Calculated properties

- MgCuP (F-43m), (110) surface, 4.1 Å film: TASK ionization energy 3.14 eV
- (010)-oriented monoclinic BaCuBiSe3 surface (P21/m), film thickness 10.4 Å: AM05 ionization energy 3.87 eV
- (10-10)-oriented rhombohedral RbAgF2 surface (R-3m), film thickness 7.1 Å: DFT (LDA) ionization energy 5.38 eV
- (100)-oriented tetragonal AgZn2AlSe4 surface (I-42m), film thickness 5.8 Å: DFT-r2SCAN ionization energy 5.91 eV
- hexagonal InGaSeTe (P63mc), two-dimensional crystal, layer count 2: HISS+SOC (remark: doubtful) ionization energy 6.26 eV
- Li2PdBr6 (P-31m), sheet, 2 layers: DFT-r2SCAN ionization energy 7.41 eV
- (11-20)-oriented trigonal Eu2H3Br surface (P-3m1), film thickness 4.0 Å: DFT-PBEsol ionization energy 2.34 eV
- monoclinic Ga2TeSe (C2/m), two-dimensional crystal, 1-layer: HSE06+D3(BJ) ionization energy 5.98 eV
- (10-10)-oriented trigonal Rb2NaRhCl6 surface (P-3m1), film thickness 12.0 Å: DFT (LDA) ionization energy 5.37 eV
- monoclinic hafnia (HfO2) (C2/m), (100)-oriented surface, film thickness 10.3 Å: DFT-r2SCAN ionization energy 7.42 eV
- (010)-oriented monoclinic BiAs3Se6 surface (P21/m), film thickness 3.8 Å: DFT-HSE06 ionization energy 5.84 eV
- GaBNP, neutral vacancy on the nitrogen sublattice in a sheet, 32 atoms per supercell: DFT-r2SCAN (remark: doubtful) ionization energy 4.25 eV
- (010)-oriented wurtz-stannite Ag2ZnSiS4 surface, film thickness 13.8 Å: r²SCAN+SOC ionization energy 5.47 eV
- Ag2Cu2TeO6, slab model of the (010) surface, about 9 Å thick, orientation given in the ordered crystal's axes, with chromium in place of the outermost copper: DFT-HSE06 ionization energy 4.12 eV
- (010)-oriented monoclinic Pb2SeTe surface (C2/m), film thickness 4.4 Å: DFT (LDA) ionization energy 5.01 eV
- Zn3SSeTe (Imm2), (100) surface, 6.1 Å film: DFT-r2SCAN ionization energy 5.49 eV
- monoclinic cobalt metagermanate (CoGeO3) (C2/c), (001)-oriented surface, film thickness 4.9 Å: DFT-HSE06 ionization energy 7.23 eV
- (001)-oriented tetragonal CaMgGe surface (P4/nmm), film thickness 14.6 Å: BEEF-vdW ionization energy 2.43 eV
- cubic thallium(I) chloride (TlCl) (Fm-3m), (001)-oriented surface, film thickness 12.7 Å: DFT-PBEsol ionization energy 5.41 eV
- ZrP2O6F2 (P-3m1), sheet, 1 layer: DFT-r2SCAN ionization energy 8.33 eV
- (100)-oriented orthorhombic Cu2SiSSe2 surface (Cmc21), film thickness 17.0 Å: DFT-HSE06 ionization energy 5.65 eV
- rhombohedral InSbGeTe4 (R3m), two-dimensional crystal, layer count 2: DFT-HSE06 (remark: doubtful) ionization energy 5.59 eV
- (010)-oriented triclinic LiC2HO2 surface (P-1), film thickness 9.4 Å: optB88-vdW ionization energy 6.62 eV
- (100)-oriented rhombohedral NiGaO3 surface (R-3), film thickness 8.2 Å: HSE03 ionization energy 8.45 eV